First-principles data

a free-standing (-111) film of 6 cation layers cut from monoclinic (P21/c) HfO2, bare, doped with 1 Mg for Hf and 1 O vacancy per 44 Å² cell, dopants in the second cation layer by r2SCAN on r2SCAN+rVV10 geometries (remark: the same calculation in r2SCAN+rVV10 missed its lab check; includes a move of the O vacancy to the surface) -> E_seg (vs. film center, < 0 favorable) -0.673 eV per Mg